First-principles data

compound	space group	system	method	remark	result
tetragonal hafnium germanide (Hf₃Ge₂)	#127	-	DFT-LDA	-	N(E) within ~0.4 eV of EF 0.680 states/eV per atom
orthorhombic niobium tungsten molybdenum sulfide (NbW₂MoS₈)	#25	neutral Nbᵢ center, pure-element reservoirs, 24-atom supercell	MS-B86bl	doubtful: it includes the strain energy of another functional's geometry	formation energy 0.46 eV
orthorhombic YZrZn intermetallic	#63	Hf_Zr center, 1-in-12 replacement	HSE06 hybrid DFT	-	substitutional energy 0.08 eV
hexagonal TiNbCN	#187	-	DFT (PBEsol)	-	formation energy per atom -1.07 eV atom⁻¹